With r²SCAN, we obtain for the (012) surface plane of Ca$_{2}$AgSi$_{3}$ (No. 69) a γ$_{surf}$ of 1.0 J m-2.

Calculations on the (101) surface of Fe2CuGe2 (Pnma) with r²SCAN yield a WF of 4.8 eV.

With r²SCANh, we obtain for ZnHfN$_{2}$ (No. 156) (remark: without LO-TO splitting) a highest phonon wavenumber at q = 0 (without LO–TO splitting) of 718 cm^-1.

Calculations on Al$_{8}$SiO$_{14}$ (No. 26) with r²SCAN with independent particles and HSE06's gap, where absorption reaches 1 per μm (remark: 1.33 eV above the gap) yield an E(α = 1 μm⁻¹) of 6.45 eV.

Calculations on La$_{5}$C$_{2}$I$_{9}$ (No. 2) with r²SCAN+rVV10 yield a volume per atom of 36 Å^3/atom.

With phonons at Γ and the response to a field (r²SCAN+rVV10), we obtain for Hg$_{2}$BeTe$_{3}$ (No. 36) a total (electronic + ionic) dielectric constant passed to AMSET of 15.9 and an effective polar phonon energy of 13 meV.

Calculations on ordered CdTe$_{0.75}$Se$_{0.25}$ (No. 215) with strained cells' stresses (r²SCAN+rVV10) yield a longitudinal elastic constant supplied to AMSET of 63 GPa.

Calculations on Rb$_{2}$P$_{3}$ (No. 69) with TASK yield a calculated E$_{g}$,dir^TASK − E$_{g}$,fund^TASK of 0.18 eV.

Calculations on Ca5Si2N6 (C2/m) with r²SCAN yield a shear modulus of elasticity of 52 GPa and a modulus of elasticity of 133 GPa.

With r²SCAN+rVV10, we obtain for Mg$_{3}$MnTe$_{4}$ (No. 164) a net spin moment of 0.0 Bohr magnetons per atom.

With r²SCAN, we obtain for Tb$_{6}$Ni$_{2}$Hg (No. 71) a bulk elastic modulus of 61 GPa.

With r²SCAN, we obtain for In2GeTe (I-42d) a formation enthalpy of -0.2 eV per atom.

With r²SCAN, we obtain for BaCuSiTe$_{3}$ (No. 7) a formation enthalpy of -0.8 eV per atom.

Calculations on CuBSeS (No. 9) with r²SCAN yield a max. principal κ$_{L}$ (300 K, BTE, r2SCAN) of 8.96 W/mK.

With r²SCAN+rVV10, we obtain for Ga$_{2}$GeSe (No. 122) a crystallographic density D$_{x}$ of 5.15 g/cc, an E$_{compound}$ − E$_{competing}$ phases of -2 meV atom⁻¹ and a cohesive energy of the solid of 3.54 eV per atom.

Calculations on ZrNbNi$_{6}$ (No. 187) with phonons alone in r²SCAN, at 300 K yield an electron mean free path λ at 300 K (r2SCAN, with any SOC correction) of 9.2 nm and a resistivity due to electron-phonon scattering at 300 K of 33.20 μΩ cm.

With r²SCAN+rVV10, we obtain for ScBr (No. 166) (remark: the magnetic order is undecided) a largest atom-resolved magnetic moment of 0.41 Bohr magnetons, a saturation magnetization of 0.19 T, an absolute value of the spin polarization at E$_{F}$ of 70 % and a magnetic energy difference ΔE = E$_{other}$ − E$_{FM}$ (lowest-energy other order) of 1 meV per magnetic atom.

With r²SCAN, we obtain for NdIrSi3 (I4mm) (remark: 4f moments left out) a net spin moment of 0.0 Bohr magnetons per atom.

With r²SCAN, we obtain for ZrGeSi (No. 63) a phonon-limited resistivity at 300 K along the most conductive direction (r2SCAN, with any spin-orbit correction) of 14.90 μΩ cm.

Calculations on the (001) surface plane of PbFCl-type ZrOS with r²SCAN+rVV10 yield a γ$_{surf}$ of 0.7 J m-2.

Calculations on ZnAs$_{2}$ (No. 14) with an optimally tuned hybrid with spin-orbit coupling yield a calculated band gap E$_{g}$ of 0.9 eV. As measured, it has a band gap of 0.9 eV (298 K).

Calculations on CaNd2ZrN4 (Fmm2) with r²SCAN yield a crystallographic density D$_{x}$ of 6.28 g/cc and an E$_{compound}$ − E$_{competing}$ phases of 63 meV atom⁻¹.

Calculations on Ga6As (R-3m) with r²SCAN yield a formation enthalpy of 0.0 eV per atom.

With r²SCAN, we obtain for ScNi$_{4}$Sn (No. 216) a formation enthalpy of -0.4 eV per atom.

With r²SCAN, we obtain for CaAg$_{2}$SnS$_{4}$ (No. 111) a max. principal κ$_{L}$ (300 K, BTE, r2SCAN) of 0.78 W/mK.

Calculations on Sr$_{2}$Nb$_{5}$O$_{9}$ (No. 123) with r²SCAN yield a width of the hyperbolic energy window of 0.48 eV, a chroma of 15, a CIELAB lightness of 65, a CIELAB red–green component of -7, a CIELAB yellow-blue coordinate b* of 13 and a minimum plasma energy over polarizations of 1.33 eV.

With HSE, we obtain for MgZrO$_{3}$ (No. 161) (temperature: 300) a HSE06 κ$_{ph}$(300 K) along the crystallographic c axis from the Peierls–Boltzmann equation of 11.12 W/mK.

With r²SCAN, we obtain for Sc$_{2}$Mg$_{2}$Rh (No. 139) a transport spin polarisation P$_{t}$ (negative for minority spin) of 0.00 %, a lowest Drude plasma frequency in any crystal direction of 2.87 eV, a largest plasma energy ħω_p along any direction of 4.27 eV, a resistivity scaling figure of merit ρ$_{0}$ × λ of 16.7 10⁻¹⁶ Ω m², a ρλ along the best axis of 14.4 10⁻¹⁶ Ω m² and a highest ρλ among the transport axes of 25.1 10⁻¹⁶ Ω m².

With r²SCAN, we obtain for the (0001) surface of NaY2F7 (R-3m) a γ$_{surf}$ of 0.5 J m-2.

With r²SCAN+rVV10, we obtain for SrAs$_{2}$O$_{6}$ (No. 193) a bulk elastic modulus of 129 GPa.

With r²SCAN, we obtain for MoSi2-type FeAl2 (I4/mmm) a bulk elastic modulus of 126 GPa.

Calculations on Dy$_{3}$GaTe$_{2}$ (No. 71) with Boltzmann equation in r²SCAN (remark: without scattering by electrons; metallic, and in good metals electrons carry most of the heat; the lattice part leaves out scattering by electrons, so may be too high) yield a lattice thermal conductivity anisotropy ratio κ$_{max}$/κ$_{min}$ at 300 K (BTE, r2SCAN) of 1.26, a worst-direction phonon thermal conductivity k$_{ph}$ at 300 K (Boltzmann transport, r2SCAN) of 9.01 W/mK and a κ$_{l}$,avg (300 K, phonon BTE, r2SCAN) of 10.25 W/mK.